Calculated properties

Calculations on a neutral O vacancy (site 2 of 6) in TaNbO5 (P2/m) (28-atom cell) with PBEsol yield an average displacement of first-nearest-neighbor atoms away from the defect site of 0.080 Å and a maximum change in position of a host atom of 0.349 Å. With PBEsol, we obtain for a neutral Mg vacancy in monoclinic MgIn2 (C2/m) (27-atom cell) an average displacement of first-nearest-neighbor atoms away from the defect site of -0.042 Å and a maximum change in position of a host atom of 0.055 Å. With PBE, we obtain for a neutral Si vacancy (4-fold site) in orthorhombic Si2GeN4 (Imma) (28-atom cell) an average displacement of first-nearest-neighbor atoms away from the defect site of 0.309 Å and a maximum change in position of a host atom of 0.440 Å. Calculations on a neutral O vacancy (6-fold site) in tetragonal SrTiO3 (I4/mcm) (40-atom cell) with PBEsol yield an average displacement of first-nearest-neighbor atoms away from the defect site of 0.140 Å and a maximum change in position of a host atom of 0.160 Å.